Computed values

PaNaO$_3$ (103) (space group P4/nmm); r2SCAN+rVV10; surface energy 0.70 J/m²